Simulation summary

GW (G₀W₀@HSE06) run on CsIF6 in R-3, No. 148, (10-10) biaxial strain, ε = +2% finished: calculated band gap = 7.45 eV
DFT-LDA run on BaGaGeF in P4/nmm, No. 129 finished: V/N = 20.9 A^3/atom
r2SCAN meta-GGA run on In3AlSb2As2 in R3m, No. 160, (0001) biaxial strain, ε = -2.4% finished: minimum optical phonon frequency ω_min at the Γ point (imaginary modes negative) = 28.42 cm-1
HSE06 hybrid DFT run on BaRaCaSeO6 in F-43m, No. 216, in the BaRaCaTeO6 lattice finished: calculated minimum direct band gap = 3.527 eV